DFT results

According to r2SCAN, K5Np3O12 (potassium neptunium oxide) (space group P-62m) has a magnetic moment per atom of 0.10 Bohr magnetons per atom.

According to r²SCAN+rVV10, K2Li2PaSe4 (potassium lithium protactinium selenide) (space group C2/m) has a magnetic moment per atom of 0.00 Bohr magnetons per atom.

At the r²SCAN+rVV10 level, Rb3AgPu2Se6 (rubidium silver plutonium selenide) (space group C2/m) shows a magnetic moment per atom of 0.00 Bohr magnetons per atom.

At the r²SCAN+U level, MnNpO4 (manganese neptunium oxide) (space group Cmmm) shows a magnetic moment per atom of 1.00 Bohr magnetons per atom.

According to r²SCAN+U, Mg2Co3O8 (magnesium cobalt oxide) (space group P-1) has a magnetic moment per atom of 0.00 Bohr magnetons per atom.

At the r²SCAN+U+rVV10 level, Tl2MnBr3Cl (space group Immm) shows a magnetic moment per atom of 0.00 Bohr magnetons per atom.

At the r²SCAN+rVV10 level, Rb4PaPu3S8 (space group R-3m) shows a magnetic moment per atom of 1.06 Bohr magnetons per atom.

According to r2SCAN, SrCo6Ga12 (space group R-3m) has a magnetic moment per atom of 0.00 Bohr magnetons per atom.

At the r2SCAN level, Ca3CoN3 (calcium cobalt nitride) (space group Cmcm) shows a magnetic moment per atom of 0.00 Bohr magnetons per atom.

According to r2SCAN, Sc2FeZn (space group P4/mmm) has a magnetic moment per atom of 0.30 Bohr magnetons per atom.

According to r²SCAN+rVV10, CuH3IO6·H2O (space group P212121) has a magnetic moment per atom of 0.00 Bohr magnetons per atom.

According to r2SCAN, Mg3Co2Si (magnesium cobalt silicide) (space group Fd-3m) has a magnetic moment per atom of 0.00 Bohr magnetons per atom.